Calculated properties

Compound; System; Method; Remark; Intensity-weighted mean harmonic frequency [1/cm]
siloxane-terminated α-quartz SiO2(0001); band of the antisymmetric C-H stretch of CH3 bonded to Si (6 modes per cell) at the reacting site after the step SiMe3(NMe2) → SiMe3* + NMe2*, in-plane cell area of 1.4 nm²; PBEsol; "such values missed their lab check in r2SCAN+rVV10; the product may have lower forms"; 3044